Computed values

According to DFT-r2SCAN, monoclinic MgPd3Al6 in P2_1/m has a hyperbolic window width of 0.00 eV and a ⟨ε_2^inter⟩ (800–2500 nm) of 36.
At the DFT-r2SCAN level, tetragonal Sc5PdGa2 in I4/mcm shows a hyperbolic window width of 0.00 eV and a ⟨ε_2^inter⟩ (800–2500 nm) of 44.
At the DFT-r2SCAN level, orthorhombic Ca4PdCu3 in Pmm2 shows a hyperbolic window width of 0.00 eV and a ⟨ε_2^inter⟩ (800–2500 nm) of 26.
According to r2SCAN+U, BaFeF6 in R-3m has a hyperbolic window width of 0.19 eV and a ⟨ε_2^inter⟩ (800–2500 nm) of 0.02.
At the DFT-r2SCAN level, Mg2PdIn8 in P4/mmm shows a hyperbolic window width of 0.00 eV and a ⟨ε_2^inter⟩ (800–2500 nm) of 79.
At the DFT-r2SCAN level, orthorhombic Ca2Zn5Ga3 in Ibam shows a hyperbolic window width of 0.00 eV and a ⟨ε_2^inter⟩ (800–2500 nm) of 25.
According to DFT-r2SCAN, orthorhombic YRuZn in Imma has a hyperbolic window width of 0.00 eV and a ⟨ε_2^inter⟩ (800–2500 nm) of 36.
At the DFT-r2SCAN level, orthorhombic HfCuZn in Immm shows a hyperbolic window width of 0.00 eV and a ⟨ε_2^inter⟩ (800–2500 nm) of 23.
According to DFT-r2SCAN, orthorhombic Ba2Pd2Ga in Immm has a hyperbolic window width of 0.00 eV and a ⟨ε_2^inter⟩ (800–2500 nm) of 32.
At the DFT-r2SCAN level, rhombohedral LaMgCu2 in R-3m shows a hyperbolic window width of 0.00 eV and a ⟨ε_2^inter⟩ (800–2500 nm) of 28.
According to DFT-r2SCAN, orthorhombic ordered MgGa1.5Al1.5 in Pmmm has a hyperbolic window width of 0.00 eV and a ⟨ε_2^inter⟩ (800–2500 nm) of 56.
According to DFT-r2SCAN, tetragonal SrLaSn2 in P4/mmm has a hyperbolic window width of 0.00 eV and a ⟨ε_2^inter⟩ (800–2500 nm) of 18.